Calculated properties

MACE-MPA-0 (machine-learned potential) run on hexagonal UOs2 (space group P63/mmc, #194), (10-10) facet, slab thickness = 14.0 Å finished: surface energy per unit area = 2.3 J/m2